Na2CdSiS4 in No. 121 / DFT (PBEsol) / hole mass (harmonic mean over directions) 1.094 m_e